Calculated properties

compound, system, theory, remark, ¹⁷O quadrupolar coupling constant C_Q [MHz], electric field gradient asymmetry parameter
InGaZnO4 in a low-density amorphous state at 5.24 g/cm³, "O atom (bonded to 2 In and 2 Zn at 2.00 to 2.18 Å), defect-free, quenched sample 8", DFT-r2SCAN, such values missed their lab check; a learned potential made the glass, -2.52, 0.46